{"compound": "hydroxylated (0001) slab of wurtzite ZnO (bridging OH: 5.6 nm⁻²)", "system": "surface Zn atom (bonded to 3 O, and to O of the adsorbate; 1.2 Å below the adsorbate-free surface's top heavy atom) beside reacted H2O2 (split into HO2 (on Zn) and H (on O)), adsorption density 0.92 nm⁻²", "method": "r2SCAN ΔSCF on r2SCAN+rVV10 geometries", "remark": "the slab has an unscreened polarization field; the slab's own field lowers the top's lines by roughly 0.2 eV against the substrate's; other products may be lower", "binding energy offset of the zinc 2p3/2 photoemission peak from the substrate's own peak [eV]": 0.11, "initial-state component of the Zn 2p3/2 binding energy shift with respect to the substrate line [eV]": -0.08}